At the rev-vdW-DF2 with HSE06 band edges level, interstitial O in GaAl7N8 (Cm) (an ordered alloy, with the pure elements as reservoirs) (remark: a lower state may be missing; not checked against measurements) shows a defect formation energy E^f for a mid-gap Fermi level of 1.28 eV and a ground-state defect charge for EF − EV = Eg/2 of 0.00 e.
According to transition-state theory on r2SCAN+rVV10, the reaction N-H* + MoO2(acac)2 → N-MoO2(acac)* + Hacac (MoO2(acac)2 = bis(acetylacetonato)dioxomolybdenum) at a full inhibitor layer of acetylacetone (enol) (bound by Hacac + NH2* → C5H7O2* + NH3; 3.4 per nm²) on amorphous Si3N4 with 4.3 NH2 and 4.3 NH per nm² (1.16 nm² cell, gas at 10 Pa) (remark: not checked against measurements; from a constrained structure, not a true saddle; its edge-sharing tetrahedra may be unusually reactive; one patch of a glass that a learned potential made; the slab has a lower form; with estimated vibrations) has a log10 of the reactive sticking probability at 250 °C of -40.9.
According to transition-state theory on HSE06-D3(BJ)//r2SCAN+rVV10, Mo(C6H6)2 adsorbed on amorphous HfO2 with 6.7 OH per nm² (1.19 nm² cell, gas at 10 Pa) (remark: not checked against measurements; a structure isn't fully relaxed; one patch of a glass that a learned potential made) has a lg θeq for molecular adsorption at 250 °C, with no reactions considered of -0.4.
According to HSE06-D3(BJ)//r2SCAN+rVV10, the reaction O-H* + AlEt3 → O-AlEt2* + C2H6 (first ligand exchange) on low-cristobalite SiO2(101) with 4.9 single silanol groups per square nanometre (1.63 nm² cell) (remark: r2SCAN+rVV10 missed its lab check on barriers) has an Ea from the adsorbed state of 0.56 eV, a transition-state energy relative to the separated reactants of -0.80 eV and an Eb,rev referenced to the adsorbed products of 1.72 eV.
At the HSE06 on r2SCAN geometries level, an O atom (bonded to 4 In at 2.15 to 2.32 Å) in amorphous In-Ga-Zn oxide (In:Ga:Zn = 10:1:1) (defect-free, quenched sample 2) (remark: such values missed their lab check; a learned potential made the glass) shows a ¹⁷O NMR quadrupolar coupling parameter C_Q of 1.88 MHz.
According to PBE0-D3(BJ)/SMD//B3LYP-D4, F⁻-induced Si–N bond scission in Si(OH)3-NH2 (a cluster representing silicon nitride) in water (3 further explicit waters, etchant at 1 mol/L, an alternative to the lowest path found, associative path) (remark: this method missed its lab check; ωB97M-V's Si-N barriers are far below those from measured etch rates) has a ΔG‡ at 25 °C (maximum rise in G from the reactants or any prior minimum) of 64.2 kJ/mol.
At the r2SCAN+rVV10 with HSE06 band edges level, Sn on Mo's site in 2H-MoSe2 (P63/mmc) (in the growth that favours it most, with chemical potentials relative to the elements of -0.58 eV for Sn and -1.52 eV for Mo) (remark: not checked against measurements) shows an E_form at the VBM (q = +1) of 3.22 eV, an E_form at the VBM (q = 0) of 3.34 eV, an E_form at the VBM (q = -1) of 3.89 eV, an E_form at the VBM (q = -2) of 4.84 eV and a defect formation energy E^f for a mid-gap Fermi level of 3.19 eV.
At the ωB97M-V/SMD//B3LYP-D4 with 12 explicit outer waters and a learned potential's vibrations level, the aqueous conversion of [In(C7H6N2)(H2O)5]³⁺ (octahedral, singlet, ligand bound by 1 ring N, protonated at ring N) to [In(C7H6N2)(H2O)6]³⁺ (pentagonal bipyramidal, singlet, ligand bound by 1 ring N, protonated at ring N) (balanced by liquid water; ligand, in any protonation state: benzimidazole) (remark: not checked against measurements; unsure by about 10 kJ/mol) shows a change in standard Gibbs free energy at 25 °C of 8.0 kJ/mol.
According to r2SCAN, Si substituting for Co at the Σ9 (221)[1-10] symmetric tilt grain boundary in fluorite CoSi2 (one antisite atom per 1.27 nm²) (remark: not checked against measurements) has an impurity segregation energy at the most favourable site with respect to a substitutional lattice site in bulk CoSi2 (negative = exothermic) of -0.22 eV.
At the r2SCAN+rVV10 level, a surface Si atom (bonded to 2 Si and Ge, and to O of the adsorbate; 1.4 Å below the adsorbate-free surface's top heavy atom) beside reacted O2 (inserted into a surface Si-Si bond) on (100)-oriented Si0.5Ge0.5 in the 2×1 dimer reconstruction with one chemisorbed H at every dimer atom (coverage 0.82 per nm²) (remark: one random arrangement of the alloy; other products may be lower) shows a shortest Si–Si bond of 2.35 Å, a length of the longest silicon–silicon bond of 2.39 Å, a bond distance R(Si–Ge) of 2.39 Å and a Si(surface)-O(adsorbate) bond distance of 1.69 Å.
At the rev-vdW-DF2 level, N2O adsorbed on TiN(111) with O occupying all sites of the next N layer (coverage 1.08 per nm², reacted: split into N2 (unbound) and O (on Ti), 1 N-O bond opened) (remark: not checked against measurements; an idealized termination; other products may be lower) shows a reactive chemisorption energy, gas-phase reference (negative = exothermic) of -2.76 eV.
At the ωB97M(2)//PBE0-D3(BJ) level, the gas-phase reaction ZrCl2(OiPr)2 → ZrCl(OiPr)2 + Cl (remark: not checked against measurements) shows a BDE at 298 K of 495.9 kJ/mol.
At the rev-vdW-DF2 level, AlH2I(ads) → AlHI(ads) + H(ads) on Al3Sc(111) with mixed Al/Sc termination (remark: this method puts whole depositions too far uphill) shows a reaction energy at infinite separation of the adsorbed species of -0.39 eV.
According to B3LYP-D4/C-PCM with 12 explicit outer waters, [Ag(NH3)(H2O)]+ in aqueous media (linear, singlet) has an avg. d(Ag–NH3) of 2.129 Å, an average silver–water bond length of 2.159 Å, a nHB donated to outer-shell waters of 4 and a no. of H-bonds accepted from outer H₂O of 1.
At the r2SCAN+rVV10 level, Si2H6 adsorbed on H-terminated Ge(100)-(2×1) with one H per dimer atom (coverage 0.78 per nm², intact) (remark: some Bader basins are ill defined) shows a sum of the net atomic Bader charges over the adsorbate of -0.03 e.
At the DD-PBE0 on r2SCAN geometries level, an interstitial Na atom in a-SiC:H with 42% H (Fermi level at mid-gap) (remark: not checked against measurements; the glass is a bond-switching model) shows a minimum-energy charge state q of 1 e.
According to r2SCAN on HSE06 geometries, the H_i–H_i complex in m-zirconium(IV) oxide (charge -1, spin 1/2, about C1 symmetry, nucleus: Zr with 7 O at 2.11 to 2.29 Å and 1 H at 2.40 Å, with the most spin) (remark: not checked against measurements; this charge is never the stable one; the sign means little, as η is near 1) has a ⁹¹Zr quadrupole coupling constant CQ of 16.5 MHz.
According to PBEsol on HSE06 geometries, interstitial H next to interstitial N in wurtzite AlN (P63mc) (charge +1, spin 1/2, about C1 symmetry, nucleus: N with 1 H at 1.03 Å, 1 N at 1.34 Å and 2 Al at 1.90 to 1.93 Å, part of the defect, 1.34 Å from the atom with the most spin) has a ¹⁴N isotropic hyperfine coupling constant of 0.20 MHz, a dipolar hyperfine coupling T of ¹⁴N (A∥ = A_iso + 2T) of 11.5 MHz, a ¹⁴N NQCC of 3.16 MHz and an integrated spin magnetization in the atom's Voronoi volume of 0.179 electrons.
According to r2SCAN-D4/SMD//B3LYP-D4 with no outer waters, the aqueous equilibrium [Hf(OH)4(H2O)2] + C2H4O2 ⇌ [Hf(C2H3O2)(OH)3(H2O)2] + H2O (ligand, in any protonation state: acetate) (remark: not checked against measurements, and ωB97M-V/SMD's mean absolute error on binding constants is 8.1 log units) has a log10(Keq) at T = 25 °C of 5.8.
According to HSE06, LiCu2Sn intermetallic (P6_3/mmc, no. 194) (r2SCAN structure) has a ρ₀λ product along a (constant mean free path approximation) of 13.5 ×10⁻¹⁶ Ω m², a ρ₀λ product along c (constant mean free path approximation) of 13.1 ×10⁻¹⁶ Ω m² and a constant-mean-free-path ρλ (harmonic mean over the three principal axes) of 13.4 ×10⁻¹⁶ Ω m².
According to r2SCAN+rVV10, Rh6 cluster on Ru(0001) (lowest form found, unreacted with the surface) (remark: this method missed its lab check; the program warned about an electronic state) has a per-atom dissociation energy of the supported cluster into isolated adatoms of 0.51 eV, an energy cost of splitting off one atom as an isolated adatom of 0.91 eV, a formation energy per metal atom (reference: bulk metal) of 0.37 eV, a binding energy per atom relative to free atoms (positive = bound) of 5.42 eV and a binding energy relative to separate adsorbed clusters of 3 and 3 atoms (positive if bound) of 1.31 eV.
According to PBEsol on rescaled r2SCAN geometries, a freestanding 1.78-nm-thick (110)-oriented thin film of molybdenum (Im-3m, no. 229) (8 atomic layers, with 7.1 H atoms/nm² adsorbed in an ordered layer on the top face, 300 K, current along [1-1-1]) (remark: not checked against measurements) has a ballistic-limit G/W (chemical potential shift Δμ = -0.2 eV) of 26.1 G₀/nm, a ballistic-limit G/W (chemical potential shift Δμ = -0.1 eV) of 27.2 G₀/nm, a ballistic-limit G/W (chemical potential shift Δμ = +0.1 eV) of 28.5 G₀/nm and a ballistic-limit G/W (chemical potential shift Δμ = +0.2 eV) of 30.2 G₀/nm.
At the PBEsol on r2SCAN geometries level, B on Ta's site in amorphous Ta50Si20N30 (mean over sites) (remark: not checked against measurements; a learned potential made the glass) shows a substitutional defect formation energy (bulk B and bulk Ta reservoirs) of 2.11 eV.
At the B3LYP-D4/C-PCM level, the second intermediate in the aqueous cleavage of the Si-O bond of Si(OSiH3)2(CH3)-OSiH3 (a cluster model of a low-k organosilicate) by HF with H3PO4 (3 further explicit waters, etchant at 1 mol/L, its parts already together, associative path; at this point: adduct) shows a Si–O distance to the leaving group of 2.059 Å, a new Si–F bond length of 1.699 Å and an angle between the newly bound group and the leaving group at the reaction center of 175 °.
According to r2SCAN-D4//ωB97X-D3(BJ), the gas-phase dissociative electron attachment e⁻ + SiMe(NC4H8) → Si(NC4H8) + CH3⁻ (ligand: pyrrolidino) (remark: not checked against measurements) has a thermodynamic energy threshold E_thr at 0 K of 2.97 eV.
According to HSE06 on r2SCAN geometries, an In atom (bonded to 6 O; 2.35 Å from the defect) at an O vacancy (charge +2; the missing O was bonded to 2 In and 1 Zn; nearest metals In at 2.3 Å, In at 2.4 Å, Zn at 2.8 Å, In at 2.8 Å and In at 3.1 Å) in amorphous mixed oxide of indium, gallium and zinc in the atomic proportions 2:1:2 (remark: such values missed their lab check, which had only other elements; a learned potential made the glass; the sign means little, as η is near 1) has an indium-115 quadrupolar coupling C_Q of -224 MHz.
At the r2SCAN level, a Si vacancy near the interface of pseudomorphic Si0.5Ge0.5 on Si(001) (2.1 Å into the Si0.5Ge0.5 from interface 1, at a site bonded to 2 Ge + 2 Si, Fermi level at the VBM of Si0.5Ge0.5, against Si) (remark: one site in one model; not checked against measurements) shows a formation energy (q = -1) of 3.28 eV and a formation energy (q = -2) of 3.48 eV.
According to HSE06+rVV10 on r2SCAN+rVV10 geometries, h-BN monolayer, free-standing, with a 21.8° tilt grain boundary of 5- and 7-membered rings with like-atom N-N bonds, and one Sb atom (remark: the same calculation in r2SCAN+rVV10 missed its lab check) has a maximum binding energy over all sites, relative to the free atom (positive = bound) of 0.84 eV, a saddle-point energy for passing through, measured from the free-atom limit of 3.37 eV, a ΔE at the most stable site, relative to an adatom on the defect-free sheet of -0.67 eV and a transition-state energy of through-layer migration, adatom on the pristine layer as reference of 3.54 eV.
At the r2SCAN+rVV10 level, an unsupported 8-cation-layer (101) slab cleaved from ferroelectric o-Hf0.5Zr0.5O2 (Pca21) (polar axis c, Hf and Zr in alternate planes, with 1 × (F⁻ added on the positive face and O replaced by F on the negative face) per 37 Å² cell) (remark: not checked against measurements) shows a surface energy (mean of both faces, relative to the crystal and free HF and H2O at 0 K) of 1.27 J/m2, an E − E_ref (ref.: bulk monoclinic P21/c with isolated HF and H2O at 0 K) of 404.5 meV per cation, a parent-crystal ΔE vs. bulk monoclinic (P21/c) of 38.7 meV per cation, an energy change relative to the clean slab per surface charge pair added, with HF uptake and H2O release (negative if favourable) of -4.286 eV, an E_vac(P+ face) − E_vac(P− face) of -0.51 eV and a change in ionization potential relative to the bare film (from the bulk VBM, averaged over both surfaces) of 0.62 eV.
At the rev-vdW-DF2 level, solid W(C5H15N2Si)(NtBu)2Br (C5H15N2Si has SMILES CN(C)[N-][Si](C)(C)C) (molecular crystal, space group P21/c, 4 formula units per primitive cell, an ordered model of a disordered crystal) shows a mass per unit volume of 1.679 g/cm³ and a lattice repeat distance along the unique axis of 10.215 Å.
According to B3LYP-D4/C-PCM, the intermediate in the aqueous cleavage of the Si-C bond of Si(OH)3-CH2SiH3 (a cluster model of SiC or SiCO) by F⁻ (2 further explicit waters, etchant at 1 mol/L, associative path; at this point: adduct) has a Si–C distance to the leaving group of 1.883 Å, a new Si–F bond length of 1.791 Å and an angle between the newly bound group and the leaving group at the reaction center of 91 °.
According to rev-vdW-DF2 on r2SCAN+rVV10 geometries, the reaction Sc-O + H2O → Sc-OH + H-O of one molecule with one Sc-O bond in non-crystalline Sc2O3 (at one 2.14 Å bond picked as typical, with the attacked Sc bonded to 6 O, and the leaving O to 4 Sc at angles of 97°, 98° and 118° to the bond) (remark: barely checked against measurements; a learned potential made the glass; other bonds change too; probably about 0.2 eV too low, to judge by coupled cluster on molecules; the search is unsure in glasses with a metal; the attacked bond doesn't fully break) has a saddle-point energy (isolated molecule + pristine glass taken as zero) of 1.77 eV and an E_act with respect to the molecule's most favorable state next to the bond of 0.20 eV.